First-principles data

Sn at the Σ5 symmetric tilt GB in bcc Mo with boundary plane (310) and tilt axis [001], substituted for Mo, areal solute concentration 3.19 atoms/nm² / DFT (r2SCAN) / minimum Sn-Mo distance: 2.74 angstrom / Bader-analysis charge state of the tin solute (negative = electrons gained): -0.22 e / expansion normal to the boundary relative to the clean boundary: 0.15 angstrom